DFT results

Task: estimate the r2SCAN+rVV10 result for Re incorporated on the Cd sublattice (Re_Cd) in cadmoselite (CdSe).
Answer: QTAIM charge of the Re atom with the defect in the +3 charge state 1.07 e, QTAIM charge of the Re atom with the defect in the +1 charge state 0.84 e and QTAIM charge of the Re atom with the defect in the 0 charge state 0.76 e